Computed values

1. hexagonal WC (space group P-6m2), neutral C vacancy, under -3% of biaxial strain in the (0001) plane, 36-atom cell: GGA-PBE (remark: doubtful) electronic DOS in a window of about ±0.4 eV centered on the Fermi energy 0.195 states/eV per atom
2. Ti2ZrN3 (space group P-3m1), point defect V_Ti^0, 24-atom cell: GGA-PBEsol electronic DOS in a window of about ±0.4 eV centered on the Fermi energy 0.339 states/eV per atom
3. RhIr3 (space group I4/mmm), point defect V_Rh^0, 32-atom cell: GGA-PBEsol electronic DOS in a window of about ±0.4 eV centered on the Fermi energy 1.028 states/eV per atom
4. ordered Hf0.5Zr0.5 (space group P-6m2), point defect Ta_Hf, 12.5% Ta: GGA-PBE electronic DOS in a window of about ±0.4 eV centered on the Fermi energy 1.082 states/eV per atom